Calculations on c-[C(CH(CH3)2)CH2CH2CH(CH3)CHCH]* → c-[C(CH(CH3)2)CH2CH2C(CH3)CHCH]* + H* on Ru(10-11) with harmonic transition-state theory on r²SCAN+rVV10//rev-vdW-DF2 (remark: the same calculation in rev-vdW-DF2 missed its lab check on barriers) yield a log10 of the forward rate coefficient in s⁻¹ at 200 °C of 12.7, a log10 of the forward rate coefficient in s⁻¹ at 300 °C of 12.9, a log10 of the forward rate coefficient in s⁻¹ at 400 °C of 13.0 and a log10 of the reverse reaction rate per site in s⁻¹ at unit coverages and 300 °C of 6.1.